Calculations on Ti2Ru2Rh4B [Imm2] with r²SCAN yield a shear modulus of 131 GPa and an elastic modulus of 337 GPa.
With r²SCAN, we obtain for CdBaGe [P63/mmc] a shear modulus of 28.7 GPa and an elastic modulus of 70 GPa.
With r2SCAN+rVV10, we obtain for Hg3B4O8 [P-1] a shear modulus of 19 GPa and an elastic modulus of 49 GPa.
Calculations on NiTlCl3 [R-3m] with r2SCAN+rVV10 yield a shear modulus of 16.9 GPa and an elastic modulus of 43 GPa.
With r²SCAN, we obtain for LiCaGdSn [F-43m] a shear modulus of 25.7 GPa and an elastic modulus of 64 GPa.
With GGA-PBE, we obtain for C15 Co2Ta (spin-paired calculation) a shear modulus of 128 GPa and an elastic modulus of 328 GPa.
With r²SCAN, we obtain for CdZrO3 [R3c] a shear modulus of 71 GPa and an elastic modulus of 189 GPa.
With r²SCAN, we obtain for Co2TeSe3 [Pc] a shear modulus of 49 GPa and an elastic modulus of 124 GPa.
Calculations on Co6MgP4 [P-6m2] with r²SCAN yield a shear modulus of 100.6 GPa and an elastic modulus of 261 GPa.
With r2SCAN+U, we obtain for Cs2NaMnF6 [I4/mmm] a shear modulus of 21.2 GPa and an elastic modulus of 54 GPa.
With r²SCAN, we obtain for CdHgSe2 [P-4m2] a shear modulus of 14 GPa and an elastic modulus of 39 GPa.
Calculations on Zr3Ni8Ga5 [Pm-3m] with GGA-PBE yield a shear modulus of 44.5 GPa and an elastic modulus of 122 GPa.
Calculations on NaLaC2O6 [Pmc21] with r²SCAN yield a shear modulus of 34 GPa and an elastic modulus of 88 GPa.
Calculations on LuLaSe3 [Cmcm] with r²SCAN yield a shear modulus of 33 GPa and an elastic modulus of 85 GPa.
With r²SCAN, we obtain for famatinite Cu3SbS4 [I-42m] a shear modulus of 30 GPa and an elastic modulus of 80 GPa.
With r²SCAN, we obtain for PtS (platinum monosulfide) [P42/mmc] a shear modulus of 36 GPa and an elastic modulus of 99 GPa.
With r2SCAN+rVV10, we obtain for IrBiS [Pca21] (spin-paired calculation) a shear modulus of 85 GPa and an elastic modulus of 213 GPa.
With GGA-PBE, we obtain for CoIrO4 [P-421m] a shear modulus of 99 GPa and an elastic modulus of 261 GPa.
With r²SCAN, we obtain for Pt2MgLu [Fm-3m] a shear modulus of 26 GPa and an elastic modulus of 73 GPa.
Calculations on Pt8Ti [I4/mmm] with GGA-PBE yield a shear modulus of 87 GPa and an elastic modulus of 233 GPa.
Calculations on ZnIrScLu [P4/nmm] with r²SCAN yield a shear modulus of 47 GPa and an elastic modulus of 124 GPa.
Calculations on Au2ScSi2 [I4/mmm] with r²SCAN yield a shear modulus of 20 GPa and an elastic modulus of 58 GPa.
With r²SCAN, we obtain for Co2VTa [Fm-3m] a shear modulus of 91 GPa and an elastic modulus of 238 GPa.
With GGA-PBE, we obtain for Co2EuP2 [I4/mmm] a shear modulus of 46.1 GPa and an elastic modulus of 118 GPa.
Calculations on L10 NiFe [P4/mmm] with r²SCAN yield a shear modulus of 83.3 GPa and an elastic modulus of 219 GPa.
Calculations on YRbCs2F6 [Fm-3m] with r²SCAN yield a shear modulus of 12 GPa and an elastic modulus of 32 GPa.
With r²SCAN, we obtain for Ir4LaCa [R-3m] a shear modulus of 60 GPa and an elastic modulus of 162 GPa.
Calculations on Ru2SrSi2 [I4/mmm] (spin-paired calculation) with r²SCAN yield a shear modulus of 68 GPa and an elastic modulus of 158 GPa.
Calculations on AgRuLaP2 [P4/nmm] (spin-paired calculation) with r²SCAN yield a shear modulus of 50 GPa and an elastic modulus of 127 GPa.
Calculations on Be2YEu2Si4 [P-3m1] with r²SCAN yield a shear modulus of 64 GPa and an elastic modulus of 149 GPa.
Calculations on Sn2Lu3Li3Ge [P-62m] (spin-paired calculation) with r²SCAN yield a shear modulus of 45 GPa and an elastic modulus of 108 GPa.
Calculations on AlCuTi [Cmcm] (spin-paired calculation) with GGA-PBE yield a shear modulus of 81 GPa and an elastic modulus of 200 GPa.